Computed values

With r²SCAN, we obtain for CsNaPdH₂ (#107) (biaxially strained by +1.5% in the (001) plane) (remark: without LO-TO splitting) a highest zone-center phonon of 1759 cm-1.
With r²SCAN, we obtain for Mg₂SeTe (#122) (biaxially strained by +0.75% in the (100) plane) (remark: without LO-TO splitting) a highest zone-center phonon of 305 cm-1.
Calculations on MgZn₃S₄ (#115) with r²SCAN yield a lattice constant a of 3.853 Å, a lattice constant c of 10.94 Å, a density of 3.563 g/cm³ and a mean distance to the nearest neighbour of 2.353 Å.
With GGA-PBEsol, we obtain for Be2Zn3S4Se (I-4m2) a birefringence (extraordinary less ordinary index) of 0.017.
Calculations on Rb2MgZnF6 (Fm-3m) with r²SCAN yield a formation energy of -3.2 eV/atom.
Calculations on RbLi2SbBr6 (R-3) with SCAN+rVV10 yield a volume of 33 Å³/atom.
With SCAN, we obtain for α-CaF₂ (strained +3.38% in shear between [110] and [001]) an energy relative to the unstrained cell of 1.617 meV/atom and a shear stress of 1.230 GPa.
With LDA, we obtain for Hf₅TiS₆ (#189) a density of states within about 0.4 eV of the Fermi level of 0.160 states/eV per atom.
With r²SCAN, we obtain for Sc₂AlIn (#225) a formation energy of -0.5 eV/atom.
Calculations on WCu₄Al₃ (#139) with r2SCAN+rVV10 yield a density of states within about 0.2 eV of the Fermi level of 0.308 states/eV per atom.
With mBEEF, we obtain for Zr₄ZnSn (#97) (remark: doubtful: it includes the strain energy of another functional's geometry) a formation energy of -0.4 eV/atom.
With r2SCAN+rVV10, we obtain for SnZnTe₂ (#156) a hole mass (harmonic mean over directions) of 0.224 m_e.
Calculations on Zr₃GeSn₂ (#156) with HSE (remark: without LO-TO splitting) yield a highest zone-center phonon of 235 cm-1.
With r²SCAN, we obtain for Cs₂RbKCl₄ (#10) (remark: doubtful) a hole mass (harmonic mean over directions) of 2.084 m_e.
With HSE06+BSE, we obtain for Ba₂SrNb₂O₈ (#166) (in the Ba₂SrV₂O₈ lattice) a binding energy of the lowest direct exciton of 1.004 eV, an energy of the lowest bright exciton of 5.389 eV and a refractive index at 589 nm with excitons of 2.030.
Calculations on Rb2NaCdF6 (Fm-3m) with GGA-PBEsol (remark: without LO-TO splitting) yield a highest zone-center phonon of 431 cm-1.
In experiments on SrP2O6 (amorphous), the optical gap is 6.8 eV (VUV transmission edge). Calculations on SrP₂O₆ (#12) with DSH yield a calculated band gap of 8.1 eV.
With LDA (VWN), we obtain for BaAu₂Ga₂ (#139) a calculated band gap of 0.0 eV.
With PET-OMat-S (machine-learned potential), we obtain for Ba₂SeTe (#123) an energy relative to the R-3m structure of 21.43 meV/atom.
Calculations on InGa₂Ge (#47) with r²SCAN yield a formation energy of 0.2 eV/atom.
Calculations on CaAuAg (Imma) with GGA-PBEsol yield a longitudinal speed of sound in a polycrystal of 3.503 km/s, a transverse speed of sound in a polycrystal of 1.621 km/s and an elastic Debye temperature of 197.5 K.
Calculations on Sb4Se3Te3 (Cm) with rVV10 yield a formation energy of -0.2 eV/atom.
Calculations on Hf₂N₂Se (#194) with GGA-PBEsol yield an electron effective mass of 0.42 m_e.
Calculations on MoPt₂Cu (#123) with EAM (force field) yield a lowest optical phonon at the zone centre (negative if imaginary) of 71.83 cm⁻¹.